| crystal | case | method | remark | energy relative to the polar Pca21 phase [meV per formula unit] |
|---|---|---|---|---|
| antipolar Pbca polymorph of ZrO2 containing 3.12% yttrium in its cation sublattice and 1.56% fluorine in its anion sublattice | fully relaxed, single Zr31YO63F SQS | r2SCAN+rVV10 | not checked against measurements | -12.6 |
| Pbca HfO2 doped with Mo on 12.5% of cation sites, charge-compensated by vacancies on 6.25% of cation sites | fully relaxed, single Hf26Mo4O64 SQS | r2SCAN | not checked against measurements | 19.5 |